Computed values

wurtzite ZnO with indium substituted on 8.33% of cation sites and a compensating cation-vacancy concentration of 4.17% of cation sites (stress-free, one quasi-random Zn42In4O48 cell, single domain) was studied in PBEsol (remark: not checked against measurements; the gap is narrow, which makes responses unsure), where its elastic constant C11 equals 174 GPa, its elastic constant C12 equals 107 GPa, its elastic constant C13 equals 88 GPa, its elastic constant C33 equals 137 GPa and its elastic constant C44 equals 34 GPa.

Li-Ta co-doped wurtzite GaN with 4.17% Li and 4.17% Ta on the cation sites (stress-free, one quasi-random Ga44Li2Ta2N48 cell, single domain) was studied in LDA (remark: not checked against measurements), where its elastic constant C11 equals 336 GPa, its elastic constant C12 equals 133 GPa, its elastic constant C13 equals 101 GPa, its elastic constant C33 equals 362 GPa and its elastic constant C44 equals 88 GPa.

polar orthorhombic ZrO₂ containing Ce on 12.5% of the cation sites in a planar arrangement, adjacent cation planes normal to the a axis being filled in turn (stress-free, Zr28Ce4O64 cell, single domain, axis 1 the long one and 3 along the polarization as counted from fluorite) was studied in HSE06 (remark: not checked against measurements), where its elastic constant C11 equals 327 GPa, its elastic constant C22 equals 387 GPa, its elastic constant C33 equals 378 GPa, its elastic constant C23 equals 129 GPa, its elastic constant C13 equals 100 GPa and its elastic constant C12 equals 133 GPa.

La/H co-substituted polar orthorhombic ZrO₂, La at 3.12% of the cation sublattice and H at 1.56% of the anion sublattice (stress-free, one quasi-random Zr31LaO63H cell, single domain, axis 1 the long one and 3 along the polarization as counted from fluorite) was studied in r2SCAN+rVV10 (remark: not checked against measurements), where its elastic constant C11 equals 360 GPa, its elastic constant C22 equals 376 GPa, its elastic constant C33 equals 363 GPa, its elastic constant C23 equals 124 GPa, its elastic constant C13 equals 107 GPa and its elastic constant C12 equals 142 GPa.

the polar Pca2₁ phase of ZrO₂ with 6.25 cat.% Ca and 6.25 cat.% Mo (stress-free, one quasi-random Zr28Ca2Mo2O64 cell, single domain, axis 1 the long one and 3 along the polarization as counted from fluorite) was studied in PBEsol (remark: not checked against measurements), where its elastic constant C11 equals 308 GPa, its elastic constant C22 equals 341 GPa, its elastic constant C33 equals 337 GPa, its elastic constant C23 equals 113 GPa, its elastic constant C13 equals 93 GPa and its elastic constant C12 equals 118 GPa.

Within LDA, the wurtzite polymorph of GaN with P substituting for 2.08 of every 100 anions (stress-free, Ga48PN47 cell, single domain) (remark: not checked against measurements) is found to have an elastic constant C11 of 358 GPa, an elastic constant C12 of 135 GPa, an elastic constant C13 of 98 GPa, an elastic constant C33 of 401 GPa and an elastic constant C44 of 94 GPa.

Within r²SCAN, polar orthorhombic (Pca21) Hf0.5Zr0.5O2 with Gd on 6.25% of the cation sites, Ge on 3.12% of the cation sites and compensating vacancies on 1.56% of the O sites (stress-free, one quasi-random Zr15Hf14Gd2GeO63 cell, single domain, axis 1 the long one and 3 along the polarization as counted from fluorite) (remark: not checked against measurements) is found to have an elastic constant C11 of 314 GPa, an elastic constant C22 of 381 GPa, an elastic constant C33 of 384 GPa, an elastic constant C23 of 128 GPa, an elastic constant C13 of 104 GPa and an elastic constant C12 of 127 GPa.

Within r²SCAN, HfO₂:Nd (Pca2₁, 6.25% cation-site substitution, 1.56% of O sites vacant for charge balance) ((001) film at 0% biaxial strain, one quasi-random Hf30Nd2O63 cell, single domain, axis 1 the long one and 3 along the polarization as counted from fluorite) (remark: not checked against measurements) is found to have an elastic constant C11 of 351 GPa, an elastic constant C22 of 383 GPa, an elastic constant C33 of 383 GPa, an elastic constant C23 of 126 GPa, an elastic constant C13 of 105 GPa and an elastic constant C12 of 136 GPa.

Within r2SCAN+rVV10, polar orthorhombic (Pca21) HfO2 with Mg on 6.25% of the cation sites and Mo on 6.25% of the cation sites (stress-free, one quasi-random Hf28Mg2Mo2O64 cell, single domain, axis 1 the long one and 3 along the polarization as counted from fluorite) (remark: not checked against measurements) is found to have an elastic constant C11 of 348 GPa, an elastic constant C22 of 387 GPa, an elastic constant C33 of 383 GPa, an elastic constant C23 of 123 GPa, an elastic constant C13 of 96 GPa and an elastic constant C12 of 131 GPa.